Calculated properties

Formula, Symmetry, Theory, Elastic constant (C11) [GPa], Elastic constant (C12) [GPa], Elastic constant (C13) [GPa], Elastic constant (C33) [GPa], Elastic constant (C44) [GPa], Elastic constant (C66) [GPa]
NdNi2As2, P4/nmm, r2SCAN meta-GGA, 198, 88.5, 97.0, 205, 70.2, 47.7